Simulation summary

We ran DFT (r2SCAN) on Zn$_{2}$Hf (space group Fd$\bar{3}$m, no. 227) (lattice fixed to that of HfW$_{2}$) and found that its density of states within about 0.2 eV of the Fermi level is 1.080 states/eV per atom. When AlCu$_{2}$Mo (space group F$\bar{4}$3m, no. 216) (lattice fixed to that of NiCu$_{2}$Al) is calculated with DFT (PBEsol), the density of states within about 0.2 eV of the Fermi level is 0.973 states/eV per atom and the mean Fermi velocity is 2.117 10⁵ m/s. We ran DFT (PBEsol) on AgLaSb$_{2}$ (space group P4/nmm, no. 129) (remark: doubtful: the k-mesh, or the interpolation on it, may be too coarse) and found that its density of states within about 0.2 eV of the Fermi level is 0.265 states/eV per atom. We ran DFT (PBE) on AlCu (space group R-3m) and found that its density of states within about 0.2 eV of the Fermi level is 0.329 states/eV per atom and its mean Fermi velocity is 9.149 10⁵ m/s. When RuIr (space group P4/mmm) is calculated with DFT (r2SCAN), the density of states within about 0.2 eV of the Fermi level is 0.853 states/eV per atom and the mean Fermi velocity is 7.354 10⁵ m/s. When AlTiN$_{2}$ (space group P$\bar{4}$m2, no. 115) is calculated with DFT (PBEsol), the density of states within about 0.2 eV of the Fermi level is 0.549 states/eV per atom, the mean Fermi velocity is 3.137 10⁵ m/s, the shear modulus (Hill average) is 83.36 GPa, the Young's modulus (Hill average) is 219.6 GPa, the elastic constant C11 is 343.1 GPa and the elastic constant C12 is 102.7 GPa. Measurements on Ti0.5Al0.5N (alloy) find a Young's modulus of 450 GPa (film, sputtered coating, approximate value, residual stress -1.5 GPa). When Rb (space group Im-3m) is calculated with AM05, the density of states within about 0.2 eV of the Fermi level is 0.756 states/eV per atom, the mean Fermi velocity is 8.119 10⁵ m/s, the Drude plasma energy (mean over directions) is 4.372 eV and the resistivity times mean free path, ρλ (mean over directions) is 21.94 10⁻¹⁶ Ω m². Experiment gives it a plasma energy of 3.65 eV (from optical plasma edge, core polarisation neglected). We ran DFT (r2SCAN) on AuHf$_{2}$ (space group I4/mmm, no. 139) (under biaxial strain of +1.6% in the (001) plane) and found that its density of states within about 0.2 eV of the Fermi level is 0.355 states/eV per atom, its mean Fermi velocity is 4.838 10⁵ m/s, its Drude plasma energy (mean over directions) is 3.637 eV, its Drude plasma energy (in the basal plane) is 3.914 eV, its Drude plasma energy (along c) is 3.009 eV and its resistivity times mean free path, ρλ (mean over directions) is 22.91 10⁻¹⁶ Ω m². We ran DFT-LDA on Lu (space group P63/mmc) and found that its density of states within about 0.2 eV of the Fermi level is 1.580 states/eV per atom, its mean Fermi velocity is 3.384 10⁵ m/s, its Drude plasma energy (mean over directions) is 4.449 eV, its Drude plasma energy (in the basal plane) is 3.788 eV, its Drude plasma energy (along c) is 5.538 eV and its resistivity times mean free path, ρλ (mean over directions) is 9.300 10⁻¹⁶ Ω m². We ran DFT (PBEsol) on Ag$_{2}$CoTi (space group P4mm, no. 99) and found that its density of states within about 0.2 eV of the Fermi level is 0.647 states/eV per atom, its mean Fermi velocity is 3.383 10⁵ m/s, its shear modulus (Hill average) is 38.04 GPa, its Young's modulus (Hill average) is 104.4 GPa, its elastic constant C11 is 181.6 GPa and its elastic constant C12 is 111.1 GPa. When shandite Sn$_{2}$Ni$_{3}$S$_{2}$ is calculated with DFT (PBE), the density of states within about 0.2 eV of the Fermi level is 0.499 states/eV per atom. When Heusler GaNi$_{2}$Nb is calculated with DFT-LDA, the density of states within about 0.2 eV of the Fermi level is 0.581 states/eV per atom and the mean Fermi velocity is 3.387 10⁵ m/s. When AlAgNi (space group I4mm, no. 107) (lattice fixed to that of NiCuAl) is calculated with BLYP, the density of states within about 0.2 eV of the Fermi level is 0.390 states/eV per atom and the mean Fermi velocity is 7.781 10⁵ m/s. When TiHfC (space group R3m, no. 160) is calculated with LAK, the density of states within about 0.2 eV of the Fermi level is 0.619 states/eV per atom and the mean Fermi velocity is 3.305 10⁵ m/s. We ran DFT (PBE) on CsCl-type AlNi (at a pressure of 5 GPa) and found that its density of states within about 0.2 eV of the Fermi level is 0.419 states/eV per atom and its mean Fermi velocity is 7.267 10⁵ m/s. When Zn$_{5}$Ca (space group P6/mmm, no. 191) (lattice fixed to that of YZn$_{5}$) is calculated with DFT-LDA, the density of states within about 0.2 eV of the Fermi level is 0.323 states/eV per atom.